{"formula": "a-InGaZnO4 (low density, 5.53 g/cc)", "case": "Ga atom (bonded to 4 O; 3.95 Å from the defect) at interstitial H (charge +1; as a hydroxyl; nearest metals Zn at 2.4 Å, Ga at 2.5 Å, Ga at 2.5 Å, In at 2.6 Å and In at 3.0 Å)", "xc": "HSE06 on r²SCAN geometries", "remark": "such values missed their lab check; a learned potential made the glass", "quadrupole coupling C_Q of ⁷¹Ga [MHz]": -19.4}